DFT results

β-CuCNS (R3m), +1.6% uniaxial strain along [11-20], other dimensions held
functional: MACE-MPA-0 (machine-learned potential)
energy relative to the unstrained cell: 0.624 meV/atom
uniaxial stress, positive in tension: 0.700 GPa

AgInSn (C2/m)
functional: DFT (LDA)
remark: doubtful: it includes the strain energy of another functional's geometry
energy of formation: 0.0 eV/atom